Crystal, Symmetry, Case, Method, Remark, Result
CuAu-ordered GaAlAs2, -, "iron on the gallium site, alloy with ordered site occupancies", r²SCAN, -, unpaired-spin count for q = 0 5; unpaired-spin count for q = -1 4; μ_Fe in the PAW sphere at defect charge state q = 0 3.59 μ_B; μ_Fe in the PAW sphere at defect charge state q = -1 3.29 μ_B
zinc selenide (ZnSe), -, gallium on the zinc site, r²SCAN, -, unpaired-spin count for q = +1 0.0; unpaired-spin count for q = 0 1
arsenic triselenide (As2Se3), C2/m, titanium interstitial, r2SCAN+rVV10, the spin is unsure; a lower state may be missing, unpaired-spin count for q = -2 0.0
3C-silicon carbide, -, iron on the silicon site, r²SCAN, -, unpaired-spin count for q = +2 2; unpaired-spin count for q = -1 5; μ_Fe in the PAW sphere at defect charge state q = +2 2.03 μ_B; μ_Fe in the PAW sphere at defect charge state q = -1 3.63 μ_B
polar orthorhombic hafnium oxide, Pca2_1, titanium on the hafnium site, r²SCAN, the spin is unsure, unpaired-spin count for q = +2 0.0; unpaired-spin count for q = 0 0.0; unpaired-spin count for q = -1 1; unpaired-spin count for q = -2 2; μ_Ti in the PAW sphere at defect charge state q = -1 0.89 μ_B; μ_Ti in the PAW sphere at defect charge state q = -2 1.53 μ_B
indium nitride (InN), -, chromium interstitial, r²SCAN, a lower state may be missing, unpaired-spin count for q = +3 3; μ_Cr in the PAW sphere at defect charge state q = +3 2.44 μ_B
tetragonal BaTiO3, P4mm, Ge on Ba's site, r²SCAN, the perfect host is probably unstable at 0 K, unpaired-spin count for q = +2 0.0; unpaired-spin count for q = +1 1; unpaired-spin count for q = 0 0.0; μ_Ge in the PAW sphere at defect charge state q = +1 0.36 μ_B
magnesium oxide (MgO), -, barium on the magnesium site, r²SCAN, -, unpaired-spin count for q = +1 1; unpaired-spin count for q = 0 0.0
zircon (ZrSiO4), -, niobium on the silicon site, r²SCAN, the spin is unsure, unpaired-spin count for q = +1 0.0; unpaired-spin count for q = 0 1; unpaired-spin count for q = -1 2; μ_Nb in the PAW sphere at defect charge state q = 0 0.65 μ_B; μ_Nb in the PAW sphere at defect charge state q = -1 1.23 μ_B
corundum-type gallium oxide, -, molybdenum interstitial, r²SCAN, the spin is unsure; a lower state may be missing; the guest may have taken a host atom's site, unpaired-spin count for q = +6 0.0; unpaired-spin count for q = +5 1; unpaired-spin count for q = +4 2; unpaired-spin count for q = +3 3; μ_Mo in the PAW sphere at defect charge state q = +5 0.85 μ_B; μ_Mo in the PAW sphere at defect charge state q = +4 1.69 μ_B
hexagonal lanthanum oxide, -, molybdenum on the lanthanum site, r²SCAN, the spin is unsure, unpaired-spin count for q = +3 0.0; unpaired-spin count for q = +2 1; unpaired-spin count for q = +1 2; unpaired-spin count for q = -1 4; unpaired-spin count for q = -2 3; unpaired-spin count for q = -3 2
monoclinic ZrO2, P21/c, Fe on Zr's site, r²SCAN, -, unpaired-spin count for q = +2 4; unpaired-spin count for q = +1 3; unpaired-spin count for q = 0 4; unpaired-spin count for q = -1 5; unpaired-spin count for q = -2 4; μ_Fe in the PAW sphere at defect charge state q = +2 2.56 μ_B